formula, space group, theory, result
WNi₁₂Ge₃, P4/mmm, DFT-r2SCAN, W 5d PDOS at EF (states/eV/W atom) 1.74; Ni 3d PDOS at EF (states/eV/Ni atom) 0.51; Ge 4s PDOS at EF (states/eV/Ge atom) 0.010; Ge 4p PDOS at EF (states/eV/Ge atom) 0.30
La6Ge3TeSe2, C2/m, r2SCAN+rVV10, wavelength of the dip in reflectivity 590 nm; R at the reflectance dip 30 %
Sr₆CoRu₂O₁₂, C2/m, r2SCAN+U, maximum sphere-projected spin moment 2.61 Bohr magnetons
Ruddlesden-Popper K₃Ni₂F₇, -, r2SCAN+U, 11 component of the elastic stiffness tensor in Voigt notation 132 GPa; 12 component of the elastic stiffness tensor in Voigt notation 33.0 GPa; 13 component of the elastic stiffness tensor in Voigt notation 33.8 GPa; 33 component of the elastic stiffness tensor in Voigt notation 114 GPa; 44 component of the elastic stiffness tensor in Voigt notation 22.2 GPa; 66 component of the elastic stiffness tensor in Voigt notation 31.7 GPa